Calculated properties

Nb₈TaAl₃Mo₄ [Pm3̄m, cubic]
functional: MS1
remark: doubtful: it includes the strain energy of another functional's geometry
ΔH_mix relative to Nb₂AlMo (Fm3̄m) and Nb₂TaMo (Fm3̄m): -30.93 meV atom⁻¹